First-principles data

According to transition-state theory with Eckart tunneling on ωB97M-V//ωB97X-D3(BJ), the gas-phase abstraction Ru(CH2CHCHCH2)(PhEt) + CH3 → Ru(cyclo[C(CHCH3)CHCHCHCHCH])(CH2CHCHCH2) + CH4 (PhEt: ethylbenzene) (remark: not checked against measurements) has a decadic logarithm of the reaction rate constant in cm³ per molecule per second at 100 °C in the high-pressure limit of -18.1, a decadic logarithm of the reaction rate constant in cm³ per molecule per second at 200 °C in the high-pressure limit of -17.2, a decadic logarithm of the reaction rate constant in cm³ per molecule per second at 300 °C in the high-pressure limit of -16.5 and a decadic logarithm of the reaction rate constant in cm³ per molecule per second at 400 °C in the high-pressure limit of -16.0.

At the transition-state theory with Eckart tunneling on ωB97M-V//ωB97X-D3(BJ) level, the gas-phase reaction CH3CH2OH + SiH(NH2)3 → H2 + Si(NH2)3(OCH2CH3) (second reactant: a molecular model of a hydride on nitride; surface modeled: silicon nitride) (remark: not checked against measurements) shows a decadic logarithm of the reaction rate constant in cm³ per molecule per second at 100 °C in the high-pressure limit of -29.5, a decadic logarithm of the reaction rate constant in cm³ per molecule per second at 200 °C in the high-pressure limit of -26.6, a decadic logarithm of the reaction rate constant in cm³ per molecule per second at 300 °C in the high-pressure limit of -24.6 and a decadic logarithm of the reaction rate constant in cm³ per molecule per second at 400 °C in the high-pressure limit of -23.2.

At the transition-state theory with Eckart tunneling on PW6B95-D3(BJ)//ωB97X-D3(BJ) level, the gas-phase protolysis Ir(Me-amd)(CO)2 + N2H4 → Ir(NH2NH)(CO)2 + HMe-amd (HMe-amd: N,N'-dimethylacetamidine, Me-amd: N,N'-dimethylacetamidinate) (remark: the same calculation in ωB97M-V missed its lab check on rates; overstated, as the saddle lies below the reactants) shows a decadic logarithm of the reaction rate constant in cm³ per molecule per second at 100 °C in the high-pressure limit of -16.7, a decadic logarithm of the reaction rate constant in cm³ per molecule per second at 200 °C in the high-pressure limit of -15.3, a decadic logarithm of the reaction rate constant in cm³ per molecule per second at 300 °C in the high-pressure limit of -15.0 and a decadic logarithm of the reaction rate constant in cm³ per molecule per second at 400 °C in the high-pressure limit of -15.0.

According to transition-state theory with Eckart tunneling on r²SCAN-D4//ωB97X-D3(BJ), the vapor-phase conversion of Co(CH<sub>2</sub>CHCH<sub>2</sub>)(CO)<sub>3</sub> and AlH<sub>3</sub> into CoH(CO)<sub>3</sub> and AlH<sub>2</sub>(CH<sub>2</sub>CHCH<sub>2</sub>) by exchange of ligands (remark: not checked against measurements) has a decadic logarithm of the reaction rate constant in cm³ per molecule per second at 100 °C in the high-pressure limit of -22.7, a decadic logarithm of the reaction rate constant in cm³ per molecule per second at 200 °C in the high-pressure limit of -20.6, a decadic logarithm of the reaction rate constant in cm³ per molecule per second at 300 °C in the high-pressure limit of -19.3 and a decadic logarithm of the reaction rate constant in cm³ per molecule per second at 400 °C in the high-pressure limit of -18.3.

At the transition-state theory with Eckart tunneling on CCSD(T)//ωB97X-D3(BJ) (ωB97X-V for some structures) level, the gas-phase proton-transfer reaction WF<sub>6</sub> + HCOOH → W(HCOO)F<sub>5</sub> + HF (remark: the same calculation in ωB97M-V missed its lab check on rates; its basis overbinds saddles with such heavy atoms, so the barrier is probably too low) shows a decadic logarithm of the reaction rate constant in cm³ per molecule per second at 100 °C in the high-pressure limit of -22.2, a decadic logarithm of the reaction rate constant in cm³ per molecule per second at 200 °C in the high-pressure limit of -20.5, a decadic logarithm of the reaction rate constant in cm³ per molecule per second at 300 °C in the high-pressure limit of -19.3 and a decadic logarithm of the reaction rate constant in cm³ per molecule per second at 400 °C in the high-pressure limit of -18.5.

According to transition-state theory with Eckart tunneling on ωB97M-V//ωB97X-D3(BJ), the gas-phase protolysis MoH2Cp2 + N2H4 → MoH(NH2NH)Cp2 + H2 (remark: this method missed its lab check on rates; one step's saddle wasn't found in DFT) has a decadic logarithm of the reaction rate constant in cm³ per molecule per second at 100 °C in the high-pressure limit of -51.1, a decadic logarithm of the reaction rate constant in cm³ per molecule per second at 200 °C in the high-pressure limit of -43.4, a decadic logarithm of the reaction rate constant in cm³ per molecule per second at 300 °C in the high-pressure limit of -38.3 and a decadic logarithm of the reaction rate constant in cm³ per molecule per second at 400 °C in the high-pressure limit of -34.7.

According to transition-state theory with Eckart tunneling on PBE0-D3(BJ)//ωB97X-D3(BJ), the gas-phase reaction Hf(MeCp)2(CH3)2 + cyclo[NHSiH2NHSiH2] → Hf(cyclo[NSiH2NHSiH2])(MeCp)2(CH3) + CH4 (second reactant: a molecular model of a silazane ring of two Si; surface modeled: silicon nitride) (remark: not checked against measurements; a structure keeps a stray imaginary mode) has a decadic logarithm of the reaction rate constant in cm³ per molecule per second at 100 °C in the high-pressure limit of -22.1, a decadic logarithm of the reaction rate constant in cm³ per molecule per second at 200 °C in the high-pressure limit of -21.1, a decadic logarithm of the reaction rate constant in cm³ per molecule per second at 300 °C in the high-pressure limit of -20.3 and a decadic logarithm of the reaction rate constant in cm³ per molecule per second at 400 °C in the high-pressure limit of -19.8.

According to transition-state theory with Eckart tunneling on r²SCAN-D4//ωB97X-D3(BJ), the gas-phase reaction WF6 + SiH3OH → W(OSiH3)F5 + HF (second reactant: a molecular model of a lone silanol, in its smallest model; surface modeled: silica) (remark: not checked against measurements) has a decadic logarithm of the reaction rate constant in cm³ per molecule per second at 100 °C in the high-pressure limit of -21.5, a decadic logarithm of the reaction rate constant in cm³ per molecule per second at 200 °C in the high-pressure limit of -20.0, a decadic logarithm of the reaction rate constant in cm³ per molecule per second at 300 °C in the high-pressure limit of -19.1 and a decadic logarithm of the reaction rate constant in cm³ per molecule per second at 400 °C in the high-pressure limit of -18.4.

At the transition-state theory with Eckart tunneling on PBE0-D3(BJ)//ωB97X-D3(BJ) level, the vapor-phase conversion of SiCl<sub>4</sub> and BH<sub>3</sub> into SiHCl<sub>3</sub> and BH<sub>2</sub>Cl by exchange of ligands (remark: not checked against measurements) shows a decadic logarithm of the reaction rate constant in cm³ per molecule per second at 100 °C in the high-pressure limit of -18.8, a decadic logarithm of the reaction rate constant in cm³ per molecule per second at 200 °C in the high-pressure limit of -17.5, a decadic logarithm of the reaction rate constant in cm³ per molecule per second at 300 °C in the high-pressure limit of -16.7 and a decadic logarithm of the reaction rate constant in cm³ per molecule per second at 400 °C in the high-pressure limit of -16.1.

According to transition-state theory with Eckart tunneling on PBE0-D3(BJ)//ωB97X-D3(BJ), the vapor-phase conversion of TiCl<sub>4</sub> and SiH<sub>2</sub>I<sub>2</sub> into TiCl<sub>3</sub>I and SiH<sub>2</sub>ClI by exchange of ligands (remark: not checked against measurements) has a decadic logarithm of the reaction rate constant in cm³ per molecule per second at 100 °C in the high-pressure limit of -27.7, a decadic logarithm of the reaction rate constant in cm³ per molecule per second at 200 °C in the high-pressure limit of -25.0, a decadic logarithm of the reaction rate constant in cm³ per molecule per second at 300 °C in the high-pressure limit of -23.2 and a decadic logarithm of the reaction rate constant in cm³ per molecule per second at 400 °C in the high-pressure limit of -21.9.

According to transition-state theory with Eckart tunneling on PW6B95-D3(BJ)//ωB97X-D3(BJ), the gas-phase reaction HN(CH3)2 + Si(OCH3)(OSiH3)3 → Si(OH)(OSiH3)3 + N(CH3)3 (second reactant: a molecular model of a methoxy group; surface modeled: silica) (remark: not checked against measurements) has a decadic logarithm of the reaction rate constant in cm³ per molecule per second at 100 °C in the high-pressure limit of -50.8, a decadic logarithm of the reaction rate constant in cm³ per molecule per second at 200 °C in the high-pressure limit of -43.3, a decadic logarithm of the reaction rate constant in cm³ per molecule per second at 300 °C in the high-pressure limit of -38.3 and a decadic logarithm of the reaction rate constant in cm³ per molecule per second at 400 °C in the high-pressure limit of -34.8.

At the transition-state theory with Eckart tunneling on PW6B95-D3(BJ)//ωB97X-D3(BJ) level, the vapor-phase conversion of TaBr<sub>5</sub> and Si<sub>2</sub>H<sub>6</sub> into TaHBr<sub>4</sub> and SiH<sub>3</sub>SiH<sub>2</sub>Br by exchange of ligands (remark: not checked against measurements) shows a decadic logarithm of the reaction rate constant in cm³ per molecule per second at 100 °C in the high-pressure limit of -23.2, a decadic logarithm of the reaction rate constant in cm³ per molecule per second at 200 °C in the high-pressure limit of -21.4, a decadic logarithm of the reaction rate constant in cm³ per molecule per second at 300 °C in the high-pressure limit of -20.2 and a decadic logarithm of the reaction rate constant in cm³ per molecule per second at 400 °C in the high-pressure limit of -19.3.

At the transition-state theory with Eckart tunneling on r²SCAN-D4//ωB97X-D3(BJ) (ωB97X-V for some structures) level, the gas-phase oxidative addition MoCp(CO)(NO) + CH3CH2I → Mo(C2H5)CpI(CO)(NO) (remark: the same calculation in ωB97M-V missed its lab check on rates; may be far slower at low pressure; backside and radical paths weren't searched) shows a decadic logarithm of the reaction rate constant in cm³ per molecule per second at 100 °C in the high-pressure limit of -13.9, a decadic logarithm of the reaction rate constant in cm³ per molecule per second at 200 °C in the high-pressure limit of -14.3, a decadic logarithm of the reaction rate constant in cm³ per molecule per second at 300 °C in the high-pressure limit of -14.5 and a decadic logarithm of the reaction rate constant in cm³ per molecule per second at 400 °C in the high-pressure limit of -14.6.

At the transition-state theory with Eckart tunneling on PW6B95-D3(BJ)//ωB97X-D3(BJ) level, the gas-phase oxidative addition of H<sub>2</sub> to CuI to form CuH<sub>2</sub>I (remark: the same calculation in ωB97M-V missed its lab check on rates; needs a change of spin, so may be far slower; may be far slower at low pressure; a path in another spin may be far faster) shows a log10 of the HPL rate coefficient (cm³ molecule⁻¹ s⁻¹) on the triplet PES at 100 °C of -54.2, a log10 of the HPL rate coefficient (cm³ molecule⁻¹ s⁻¹) on the triplet PES at 200 °C of -44.9, a log10 of the HPL rate coefficient (cm³ molecule⁻¹ s⁻¹) on the triplet PES at 300 °C of -38.8 and a log10 of the HPL rate coefficient (cm³ molecule⁻¹ s⁻¹) on the triplet PES at 400 °C of -34.5.

At the transition-state theory with Eckart tunneling on PBE0-D3(BJ)//ωB97X-D3(BJ) level, the gas-phase reaction RuO4 + cyclo[NHSiH2NHSiH2] → RuO3(cyclo[NSiH2NHSiH2])(OH) (second reactant: a molecular model of a silazane ring of two Si; surface modeled: silicon nitride) (remark: not checked against measurements; a structure keeps a stray imaginary mode; spin-contaminated) shows a decadic logarithm of the reaction rate constant in cm³ per molecule per second at 100 °C in the high-pressure limit of -31.0, a decadic logarithm of the reaction rate constant in cm³ per molecule per second at 200 °C in the high-pressure limit of -27.4, a decadic logarithm of the reaction rate constant in cm³ per molecule per second at 300 °C in the high-pressure limit of -25.1 and a decadic logarithm of the reaction rate constant in cm³ per molecule per second at 400 °C in the high-pressure limit of -23.4.

According to transition-state theory with Eckart tunneling on PW6B95-D3(BJ)//ωB97X-D3(BJ), the gas-phase oxidative addition Ru(CO)4 + Si2H6 → Ru(SiH3)2(CO)4 (remark: the same calculation in ωB97M-V missed its lab check on rates; overstated, as the saddle lies below the reactants; may be far slower at low pressure) has a decadic logarithm of the reaction rate constant in cm³ per molecule per second at 100 °C in the high-pressure limit of -13.2, a decadic logarithm of the reaction rate constant in cm³ per molecule per second at 200 °C in the high-pressure limit of -13.6, a decadic logarithm of the reaction rate constant in cm³ per molecule per second at 300 °C in the high-pressure limit of -13.8 and a decadic logarithm of the reaction rate constant in cm³ per molecule per second at 400 °C in the high-pressure limit of -14.0.